Be2Os(CN)6 (P-3m1) | r²SCAN | ε$_∞$: 2.88
tantalum dioxide bromide (TaO$_2$Br) (Cmcm) | r²SCAN | ε$_∞$: 5.02
Bi2 O6 Pb1 Te1 (Cmc2$_1$) | r²SCAN | ε$_∞$: 5.74 | lowest optical phonon frequency at Γ: 32 1/cm | highest Γ-point phonon frequency including LO–TO splitting: 704 1/cm | mean polar phonon frequency: 75 1/cm
Ba1 Cs1 F3 (Cmcm) | r²SCAN | ε$_∞$: 2.20 | minimum optical vibrational frequency: 21 1/cm | phonon ω$_{max}$: 345 1/cm
hexagonal potassium fluorogermanate (P6$_3$mc) | r²SCAN | ε$_∞$: 1.99 | lowest optical phonon frequency at Γ: 52 1/cm | highest Γ-point phonon frequency including LO–TO splitting: 642 1/cm | mean polar phonon frequency: 126 1/cm
Ba1 Li1 O4 V1 (I-4) | r²SCAN | ε$_∞$: 3.21 | lowest optical phonon frequency at Γ: 118 1/cm | highest Γ-point phonon frequency including LO–TO splitting: 908 1/cm | mean polar phonon frequency: 156 1/cm
Ag1 Br1 Sb2 Se3 (C2/m) | r²SCAN | ε$_∞$: 13.62
LiBr$_3$·2H$_2$O (P2/m) | r²SCAN | ε$_∞$: 3.49
Na2O (Fm-3m) | r²SCAN | ε$_∞$: 2.85 | minimum optical vibrational frequency: 245 1/cm | highest Γ-point phonon frequency including LO–TO splitting: 449 1/cm | in-phase vibration frequency of Na and its periodic replicas: 215 1/cm
TlVO2(TeO3) (Pna21) | r²SCAN | ε$_∞$: 5.04 | minimum optical vibrational frequency: 38 1/cm | highest Γ-point phonon frequency including LO–TO splitting: 936 1/cm | largest principal refractive index: 2.29 | maximum principal value of the vanadium Born effective charge tensor: 6.07 e
Cl4 Cs2 Se1 Zr1 (Immm) | r²SCAN | ε$_∞$: 2.86 | minimum optical vibrational frequency: 35 1/cm | highest Γ-point phonon frequency including LO–TO splitting: 317 1/cm | largest principal refractive index: 1.75 | maximum principal value of the zirconium Born effective charge tensor: 4.92 e
Li2 Si1 Te4 Zn1 (I-42m) | r²SCAN | ε$_∞$: 6.53
LiAlF4 (Cccm) | r²SCAN | ε$_∞$: 1.77 | lowest optical phonon frequency at Γ: -42 1/cm | highest Γ-point phonon frequency including LO–TO splitting: 774 1/cm
As6 Ca5 P2 (C2/m) | r²SCAN | ε$_∞$: 9.30 | lowest optical phonon frequency at Γ: 75 1/cm | highest Γ-point phonon frequency including LO–TO splitting: 389 1/cm
B2 Hf1 K2 O6 (R-3m) | r²SCAN | ε$_∞$: 2.96 | lowest optical phonon frequency at Γ: 81 1/cm | highest Γ-point phonon frequency including LO–TO splitting: 1401 1/cm
Cs3V5O14 (P31m) | r²SCAN | ε$_∞$: 3.96 | minimum optical vibrational frequency: 47 1/cm | highest Γ-point phonon frequency including LO–TO splitting: 1055 1/cm | largest principal refractive index: 2.13 | maximum principal value of the vanadium Born effective charge tensor: 8.21 e